Rh$_{8}$LaMg$_{3}$ (No. 8), neutral Mg$_{Rh}$ (site 2 of 4), supercell size: 36 atoms, reference: pure elements | PET-MAD-S 1.6 (machine-learned potential) | E$_{f}$: -0.23 eV
Mg5Rh4In (P4/mmm), (110) surface, 6.6 Å film | HISS | calculated band gap: 0.00 eV
TlSmS$_{2}$ (No. 166), neutral Tl$_{Sm}$, supercell size: 28 atoms, reference: pure elements | MACE-MPA-0 (machine-learned potential) | E$_{f}$: 5.25 eV
Ti4TaC4 (I4/m), neutral H interstitial, 36-atom cell | PBEsol | DOS within ~0.4 eV of E$_{F}$: 0.369 states/eV per atom
NiBaSi (No. 129) | r2SCAN+rVV10 | DOS within ~0.2 eV of E$_{F}$: 0.645 states/eV per atom
ordered Sn$_{0.5}$Ge$_{0.5}$Te (No. 5), neutral Vac$_{Sn}$ (site 3 of 3), supercell size: 36 atoms, reference: pure elements | PBEsol (remark: doubtful) | E$_{f}$: 0.61 eV
Ag2ZnGeTe4 (I-4), Bi substituting for Te, 1 in 16 | r²SCAN | length of lattice vector a: 6.334 Å | unit-cell parameter c: 12.22 Å | doped-site bond distance d$_{avg}$, averaged over the 4 nearest neighbours: 2.769 Å | relative change in volume per atom: 0.297 %
CdZn2Se3, sheet | EV93 | EA: 3.27 eV